r²SCAN run on interstitial O near the a-ZrO2/a-Al2O3 interface, host a-ZrO2, depth from interface 1: 5.3 Å, bonded neighbors: 3 Zr at q = +2, 3 Zr at q = -2 (remark: one site in one model; a metastable level in HSE06; the glass itself may hold the carrier; the defect moves or rebonds away from this site; not converged with the cell's size; its depth differs with its charge; the same calculation in HSE06 missed its lab check) finished: thermodynamic charge-state transition energy (+2/+1) measured from the valence band top of amorphous ZrO2 = 0.24 eV
TASK run on near-interfacial V_O defect with one N atom added, a-ZrO2 on a-SiO2, 1.2 Å deep in a-ZrO2, measured from interface 1 (remark: one site in one model; a metastable level in HSE06; the defect moves or rebonds away from this site; includes a wider rearrangement of the stack; an unsure charge correction; the same calculation in HSE06 missed its lab check) finished: thermodynamic charge-state transition energy (+4/+3) measured from the valence band top of amorphous ZrO2 = 2.78 eV, thermodynamic charge-state transition energy (+3/+2) measured from the valence band top of amorphous ZrO2 = 1.11 eV